Computed values

| formula | space group | system | theory | result |
|---|---|---|---|---|
| Ti₆Cu₄In₃Pb₃ | Amm2 | - | HISS | density of states within about 0.4 eV of the Fermi level 0.362 states/eV per atom |
| PdSeS | P3m1 | - | vdW-DF-C09 | density of states within about 0.4 eV of the Fermi level 0.372 states/eV per atom |
| TaNb₅C₆ | R32 | - | PBEsol | density of states within about 0.4 eV of the Fermi level 0.424 states/eV per atom |
| Ba₃Pb₅ | Cmcm | - | vdW-DF3-opt1 | density of states within about 0.4 eV of the Fermi level 0.511 states/eV per atom |
| La₂TiIr₄Ge₃ | P-4m2 | neutral V_Ir (site 2 of 3), 30-atom cell | r2SCAN | density of states within about 0.4 eV of the Fermi level 0.675 states/eV per atom |
| Y8Sb3Te4 | C2/m | P substituting for Te (site 3 of 3), 1 in 8 | HSEsol | density of states within about 0.4 eV of the Fermi level 0.353 states/eV per atom |
| Ca₈Pt₅Au | I-4 | neutral V_Ca (site 1 of 2), 28-atom cell | PBEsol | density of states within about 0.4 eV of the Fermi level 0.376 states/eV per atom |
| UPt₅ | F-43m | Au_Pt (6-fold site), 20% Au | HSE06 | density of states within about 0.4 eV of the Fermi level 0.363 states/eV per atom; spin polarisation near the Fermi level 2.30 %; net spin moment of the cell 2.027 μB; largest spin moment on one atom 1.971 μB |